First-principles data

At the PBE0-D3(BJ)/SMD//B3LYP-D4 with no outer waters level, the aqueous conversion of [Ni(C7H5O2)(H2O)5]⁺ (octahedral, triplet, ligand bound by 1 carboxyl O) to [Ni(C7H5O2)(H2O)4]⁺ (octahedral, triplet, ligand bound by 2 carboxyl O) (balanced by liquid water; ligand, in any protonation state: benzoate) (remark: not checked against measurements) shows a change in standard Gibbs free energy at 25 °C of 8.4 kJ mol⁻¹.
According to r2SCAN ΔSCF on r2SCAN+rVV10 geometries, a Cl atom (in ClMoO2; bonded to Mo, and to Ga of the surface) of the adsorbed product of the step MoO2Cl2 → MoO2Cl* + Cl* on pristine (010) facet of β-phase Ga2O3 (coverage 0.73 per nm²) (remark: its lab check passed, but had no case like this; the surface is metastable, as it has a lower form; the product may have lower forms) has a Cl 2p3/2 binding energy (referenced to the vacuum level of the adsorbate-free surface, calibrated to one measured line) of 205.11 eV.
According to PBEsol + Landauer transport, Cl solute at the bcc Mo Σ13 (510)[001] STGB (substituting for Mo, 3.95 solute atoms per nm²) (remark: the same calculation in r2SCAN missed its lab check on pure metals' clean boundaries; may not be converged) has a Δγ_GB (specific resistance change from the clean GB) of 0.651 fΩ m², a RA product of 1.21 fΩ m², a mean electron reflection probability of 60.6 % and a ballistic Landauer conductance per unit area of 0.5005 ×10¹⁵ S/m².
According to HISS, a-In-Zn-O (In:Zn = 1:5) containing an O_i defect (at a site where it rests at charge 0 as a peroxide ion, with O bonded to In at 2.16 Å, In at 2.21 Å, and O bonded to Zn at 1.97 Å, Zn at 2.00 Å, Fermi level at the conduction band minimum, against ½O2) (remark: a learned potential made the glass; not checked against measurements, and a related check on crystals missed; a single hole may be bound too weakly; one site in one model; a lower form of another sort isn't counted) has an E_f (q = -1) of -0.41 eV.
According to r²SCAN, the V_{B}-H_{i} associate in h-BN (at the measured lattice, charge 0, Cs symmetry, atom: the defect's H, with 1 N as neighbours) has an Einstein frequency along the stiffest axis (all other atoms fixed) of 3214 cm^-1, a middle principal Einstein frequency of the atom with the rest of the lattice held fixed of 1177 cm^-1 and a lowest vibrational wavenumber from the single-atom partial Hessian (all other atoms frozen) of 451 cm^-1.
At the r2SCAN+rVV10 level, one N2 molecule in amorphous SiBCN with 8% H (modelled as Si28B24N54C8H10) (at one cell's bottleneck, in a ring of 5 Si, 2 B and 7 N atoms, centred 1.59 Å from the nearest atom of the undisturbed glass, closest contact N to H 1.93 Å) (remark: the glass is a bond-switching model; for the intact gas, which may also react with the glass) shows a hop length d over the migration barrier of 7.1 Å, a maximum net displacement of a glass atom in the jump over the barrier of 0.0 Å, a saddle-point energy of that single hop relative to its higher-energy endpoint (lower-precision settings) of 1.64 eV and an E_m of that single hop from its lower-energy site (coarser settings) of 1.68 eV.
At the ωB97X-D3(BJ) level, gaseous Ru(CO)3(N2)⁻ (doublet, anion of: tricarbonyl(dinitrogen)ruthenium) shows a max. Hirshfeld spin population per carbonyl ligand of 0.21 and a Hirshfeld spin population on the dinitrogen ligand of 0.23.
At the r2SCAN ΔSCF level, the As_{Si}-V_{Si} associate in diamond cubic Si (Fd-3m) (charge +1, atom: As with 3 Si at 2.41 Å, part of the defect) (remark: such values missed their lab check; one k-point can split like atoms by about 0.3 eV) shows an As 3d core-level binding energy shift relative to substitutional As on the Si site in charge state +1 of -1.06 eV, an initial-state component of the As 3d XPS chemical shift, referenced to arsenic substituting for silicon in the +1 charge state of -1.10 eV and a final-state relaxation contribution to the As 3d BE shift (reference: As on the Si sublattice at charge +1) of 0.04 eV.
According to GGA-PBEsol, Au/graphene (single adatom) (remark: the same calculation in r2SCAN+rVV10 missed its lab check on barriers) has an activation energy for adatom hopping along the easiest direction of 0.037 eV.
At the HSE level, YRhIn (P-62m) (r2SCAN structure) shows a ρ₀λ product along a (constant mean free path approximation) of 24.0 ×10⁻¹⁶ Ω m², a ρλ along the c axis at constant λ of 13.2 ×10⁻¹⁶ Ω m² and a ratio λ/⟨σ⟩ of mean free path to direction-averaged conductivity (constant λ) of 18.9 ×10⁻¹⁶ Ω m².
According to r²SCAN, an O atom (bonded to 2 In, 1 Ga and 1 Zn; 2.95 Å from the defect) at interstitial H (charge -1; as H on metal; nearest metals Ga at 1.6 Å, Zn at 2.4 Å, In at 2.7 Å, In at 3.3 Å and In at 3.3 Å) in amorphous indium gallium zinc oxide with an atomic ratio of In:Ga:Zn = 2:1:1 (remark: not checked against measurements; a learned potential made the glass; usually not the lowest form at this charge; without the cell's charged background, about 0.2 eV higher per unit of positive charge; with the core hole its sign may differ) has an O 1s binding energy shift without final-state effects, relative to the O average in the defect-free film of 0.10 eV and an O 1s binding energy shift without final-state effects, relative to the same atom in the absence of the defect of -0.11 eV.
At the ωB97X-D3(BJ) level, gaseous Ru(C6H6)(cod)⁺ (doublet, cation of: (benzene)(1,5-cyclooctadiene)ruthenium) shows a Hirshfeld charge q(Ru) of 0.41 e, a Hirshfeld charge on the benzene ligand of 0.36 e, a Hirshfeld charge on the 1,5-cyclooctadiene ligand of 0.23 e, a spin population (Hirshfeld) of the ruthenium atom of 0.72, a Hirshfeld spin population on the benzene ligand of 0.10 and a Hirshfeld spin population on the 1,5-cyclooctadiene ligand of 0.18.
According to detailed balance with unit sticking on RPBE//rev-vdW-DF2, SiH3OC(CH3)(CHC(CH3)(O)) adsorption on Co/Si-terminated CoSi(100) (remark: the same calculation in rev-vdW-DF2 missed its lab check on binding energies; a lower, chelated state may have been missed) has a log10 of the thermal desorption rate constant k_des in s⁻¹ at 200 °C of 9.2, a log10 of the thermal desorption rate constant k_des in s⁻¹ at 300 °C of 11.1 and a log10 of the thermal desorption rate constant k_des in s⁻¹ at 400 °C of 12.4.
At the HSE06 on r2SCAN geometries level, an O atom (bonded to 2 In and 1 Ga; 1.57 Å from the defect) at an O vacancy (charge +2; the missing O was bonded to 1 In and 2 Ga; nearest metals Ga at 2.1 Å, In at 2.3 Å, Ga at 2.8 Å, In at 3.4 Å and Ga at 3.4 Å) in indium gallium oxide (amorphous, 3 In per 1 Ga) (remark: such values missed their lab check; a learned potential made the glass; includes a lasting rearrangement of the glass) shows a ¹⁷O quadrupole coupling C_Q (eQV_zz/h) of 5.66 MHz.
At the optB88-vdW//rev-vdW-DF2 level, NiSi2(221) (Fm-3m) (outer planes as cut: Ni/Si2/Ni/Si2 at depths of 0.0/0.5/0.9/1.4 Å) (remark: not checked against measurements; in this method the crystal is unstable against its neighbouring phases) shows a surface energy per unit area (at mid-range chemical potentials) of 1.32 J/m².
According to r2SCAN ΔSCF, the C_{O}-H_{i} associate in ordered Hf0.5Zr0.5O2 (Pc) (polar orthorhombic phase, Hf and Zr in alternate (001) planes, charge -1, on the O site with 2 Hf at 2.12 to 2.24 Å and 2 Zr at 2.15 to 2.26 Å, atom: O with 2 Hf at 2.08 to 2.21 Å, 2 Zr at 2.19 to 2.33 Å and 1 C at 2.62 Å, 2.3 Å from the defect) (remark: such values missed their lab check) has an oxygen 1s core-electron binding energy minus its value at the same site in the defect-free lattice of -0.42 eV, a ΔE_B(O 1s) relative to the perfect-crystal O site average of -0.19 eV, an initial-state contribution to the O 1s core-level shift relative to the same site in the perfect crystal of -0.35 eV and a final-state term of the O 1s CLS (referenced to the equivalent site in the defect-free bulk) of -0.07 eV.
According to r²SCAN, an O atom (bonded to 1 In, 1 Ga and 1 Zn; 3.58 Å from the defect) at an O vacancy holding one H (charge +1; as H on metal; the missing O was bonded to 1 In, 1 Ga and 1 Zn; nearest metals Zn at 2.0 Å, Ga at 2.0 Å, In at 2.5 Å, Ga at 2.7 Å and Ga at 3.1 Å) in amorphous InGaZnO4 (a-InGaZnO4) (remark: such values missed their lab check; a learned potential made the glass) has a ¹⁷O quadrupole coupling C_Q (eQV_zz/h) of 5.00 MHz and an electric field gradient asymmetry parameter of 0.62.
At the DD-PBE0 level, the O-site F dopant in amorphous InGaZnO (In/Ga/Zn = 4/2/3) (mean over sites, Fermi level at the conduction band minimum, against ½F2 and ½O2) (remark: a learned potential made the glass; not checked against measurements; some of its traps are shallow in r2SCAN, and may ionise in a larger cell) shows an E_f (q = -1) of 0.17 eV.
According to GGA-PBEsol, titanium-doped ZrO2 in the polar Pca2_1 phase, Ti on 12.5% of cation sites (stress-free, one quasi-random Zr28Ti4O64 cell, single domain, axis 1 the long one and 3 along the polarization as counted from fluorite) (remark: not checked against measurements) has a stress-form piezoelectric constant (e33) of -2.51 C m⁻², a stress-form piezoelectric constant (e31) of -3.72 C m⁻², a stress-form piezoelectric constant (e32) of -2.91 C m⁻², a stress-form piezoelectric constant (e15) of -0.55 C m⁻² and a stress-form piezoelectric constant (e24) of 0.75 C m⁻².
At the r2SCAN-D4//ωB97X-D3(BJ) level, the gas-phase dissociation Ir(acac)(C2H4) → Ir(C2H4) + acac (acac: acetylacetonato) (remark: not checked against measurements) shows a bond dissociation energy D_0 of 3.82 eV.
At the ωB97M-V//ωB97X-D3(BJ) level, the gas-phase dissociation Me2S2 → SMe + SMe (parent molecule: dimethyl disulfide) (remark: not checked against measurements) shows a bond dissociation energy D_0 of 2.73 eV.
According to transition-state theory on ωB97M-V//r2SCAN+rVV10, the ligand transfer F* + SiCl2(CH3)2 → Cl* + SiFCl(CH3)2, which hands Cl to a top Hf atom (originally bonded to 5 F and 1 O) on amorphous HfO2 (6.7 F nm⁻²) (1.19 nm² cell) (remark: r2SCAN+rVV10 missed its lab check on barriers; a higher saddle may lie on the way; one patch of a glass that a learned potential made; the barrier may be largely the molecule's release from another site; the surface is metastable, as it has a lower form) has a log10(rate/s⁻¹) per free site, from the gas at 1 Torr and 250 °C of -1.7, a log10(rate/s⁻¹) per free site, from the gas at 1 Torr and 350 °C of -1.4, a log10(k/s⁻¹) from the adsorbed state at 150 °C of -2.3, a log10(k/s⁻¹) from the adsorbed state at 250 °C of 0.3 and a log10(k/s⁻¹) from the adsorbed state at 350 °C of 2.1.
According to r2SCAN+SOC, CrB-type CaSi (remark: not checked against measurements) has an areal ballistic conductance for transport normal to the (001) plane of 0.302 ×10¹⁵ S/m², an areal ballistic conductance for transport normal to the (100) plane of 0.229 ×10¹⁵ S/m², an areal ballistic conductance for transport normal to the (010) plane of 0.160 ×10¹⁵ S/m², an areal ballistic conductance for transport normal to the (110) plane of 0.228 ×10¹⁵ S/m², an areal ballistic conductance for transport normal to the (101) plane of 0.279 ×10¹⁵ S/m² and an areal ballistic conductance for transport normal to the (011) plane of 0.289 ×10¹⁵ S/m².
According to ωB97M(2)//PBE0-D3(BJ), the gas-phase reaction Nb(vinyl)F4 → NbF4 + vinyl (remark: not checked against measurements) has a bond dissociation enthalpy (BDE) at 298 K of 271.1 kJ mol⁻¹.